DFT results

With transition-state theory on rev-vdW-DF2//r²SCAN+rVV10, we obtain for HfCl4 adsorbed on a full inhibitor layer of 1-hexene (bound by BuCHCH2 → C6H11* + ½ H2; 4.4 per nm²) on Ru (0001), bare (A = 1.57 nm², P = 10 Pa) (remark: not checked against measurements; with estimated vibrations) a log10 of the equilibrium fractional coverage by the intact molecule, ignoring reactions (250 °C) of -9.4.
Calculations on (cyclopentadienyl)tris(dimethylamido)zirconium adsorbed on a full inhibitor layer of butanethiol (bound by BuSH → C4H9S* + ½ H2; 5.6 per nm²) on pristine TiN(100) (A = 1.78 nm², P = 10 Pa) with transition-state theory on rev-vdW-DF2//r²SCAN+rVV10 (remark: not checked against measurements; the reference layer relaxed to a lower form; with estimated vibrations) yield a log10 of the equilibrium fractional coverage by the intact molecule, ignoring reactions (250 °C) of -11.3.
With transition-state theory on optB88-vdW//r²SCAN+rVV10, we obtain for trimethylindium adsorbed on a full inhibitor layer of butanethiol (bound by BuSH + OH* → C4H9S* + H2O; 3.3 per nm²) on amorphous HfO2 with 6.7 OH per nm² (1.19 nm² cell, gas at 10 Pa) (remark: not checked against measurements; one patch of a glass that a learned potential made; with estimated vibrations) a log10 of the equilibrium fractional coverage by the intact molecule, ignoring reactions (250 °C) of -5.5.
With transition-state theory on optB88-vdW//r²SCAN+rVV10, we obtain for tetrakis(dimethylamido)hafnium adsorbed on a full inhibitor layer of diethyl disulfide (bound by Et2S2 → 2 C2H5S*; 2.7 per nm²), less one molecule per cell, on bare W(110) (1.48 nm² cell, gas at 10 Pa) (remark: not checked against measurements; with estimated vibrations) a log10 of the equilibrium fractional coverage by the intact molecule, ignoring reactions (250 °C) of -5.2.
With transition-state theory on r²SCAN+rVV10, we obtain for bis(ethylcyclopentadienyl)ruthenium adsorbed on a full inhibitor layer of (dimethylamino)dimethyl(octyl)silane (bound by SiMe2(nOct)(NMe2) → SiC12H28N* + ½ H2; 1.3 per nm²), less one molecule per cell, on Cu (111), bare (A = 1.48 nm², P = 10 Pa) (remark: not checked against measurements; with estimated vibrations) a log10 of the equilibrium fractional coverage by the intact molecule, ignoring reactions (250 °C) of -2.0.
Calculations on bis(hexafluoroacetylacetonato)copper adsorbed on amorphous SiO2 with a methylated surface, used as a model of SiOCH, having 2.8 Si-CH3 and 1.4 OH per square nanometer (A = 2.90 nm², P = 10 Pa) with transition-state theory on rev-vdW-DF2//r²SCAN+rVV10 (remark: not checked against measurements; one patch of a glass that a learned potential made; the slab may have a lower form) yield a log10 of the equilibrium fractional coverage by the intact molecule, ignoring reactions (250 °C) of -6.3.